First-principles data

substrate-free HfO₂ film 8 cation layers thick, cut parallel to the (100) plane of the tetragonal P42/nmc crystal, 3 oxygen per 37 Å² of each face exchanged for 2 fluorine apiece, indices for lattice parameters 3.6, 3.6 and 5.2 Å by one-shot HSE06 on r2SCAN+rVV10 orbitals and geometries (remark: not checked against measurements; it may have no barrier to the lower form; only metastable; the k-mesh can miss a band edge) → ionisation energy (face with the higher vacuum level) 10.71 eV, ionisation energy (face with the lower vacuum level) 10.53 eV, electron affinity (face with the higher vacuum level) 4.54 eV, electron affinity (face with the lower vacuum level) 4.36 eV, calculated band gap (counting any surface states) 6.17 eV
freestanding (011)-oriented ZrO₂ thin film 8 cation layers thick, cut from the ferroelectric orthorhombic Pca2_1 phase, c as the polar axis, uptake of 3 HF per surface in a 38 Å² cell by one-shot HSE06 on r2SCAN+rVV10 orbitals and geometries (remark: this method missed its lab check; sensitive to the arrangement of H; the k-mesh can miss a band edge) → ionisation energy (from the bulk band edge, polarization's positive face) 7.71 eV, ionisation energy (from the bulk band edge, polarization's negative face) 9.07 eV
a free-standing (001) film of 6 cation layers cut from tetragonal (P42/nmc) Hf0.5Zr0.5O2, indexed on a 3.6 × 3.6 × 5.2 Å cell, Hf and Zr in alternate planes, with 1 × (O replaced by NH) on each face per 26 Å² cell by one-shot HSE06 on r2SCAN+rVV10 orbitals and geometries (remark: this method missed its lab check; sensitive to the arrangement of H; the k-mesh can miss a band edge) → ionisation energy (from the bulk band edge, mean of both faces) 7.94 eV